{"compound": "hexagonal La3MnAl3Ge2", "space_group": "P-62m", "method": "r²SCAN", "average Bader charge of La [e]": 1.31, "average Bader charge of Mn [e]": -0.72, "average Bader charge of Al [e]": 0.08, "average Bader charge of Ge [e]": -1.71}
{"compound": "tetragonal ScPd6Sn", "space_group": "P4/mmm", "method": "r²SCAN", "average Bader charge of Sc [e]": 1.67, "average Bader charge of Pd [e]": -0.43, "average Bader charge of Sn [e]": 0.88}
{"compound": "Hf5TiIn6", "space_group": "Immm", "method": "r²SCAN", "average Bader charge of Hf [e]": 0.79, "average Bader charge of Ti [e]": 0.85, "average Bader charge of In [e]": -0.80}
{"compound": "monoclinic MgPd3Sb", "space_group": "P2/m", "method": "r²SCAN", "average Bader charge of Mg [e]": 1.60, "average Bader charge of Pd [e]": -0.62, "average Bader charge of Sb [e]": 0.26}
{"compound": "tetragonal SrMg2ZnSi", "space_group": "I4mm", "method": "r²SCAN", "average Bader charge of Sr [e]": 1.36, "average Bader charge of Mg [e]": 1.38, "average Bader charge of Zn [e]": -1.75, "average Bader charge of Si [e]": -2.36}
{"compound": "CuMg30NiO32", "space_group": "P4/mmm", "method": "r2SCAN+U", "average Bader charge of Cu [e]": 1.18, "average Bader charge of Mg [e]": 1.74, "average Bader charge of Ni [e]": 1.25, "average Bader charge of O [e]": -1.71}
{"compound": "CrNi6Al", "space_group": "P4/mmm", "method": "r²SCAN", "average Bader charge of Cr [e]": 0.87, "average Bader charge of Ni [e]": -0.48, "average Bader charge of Al [e]": 2.03}
{"compound": "HgTiO3", "space_group": "R-3c", "method": "r²SCAN", "average Bader charge of Hg [e]": 1.12, "average Bader charge of Ti [e]": 2.37, "average Bader charge of O [e]": -1.16}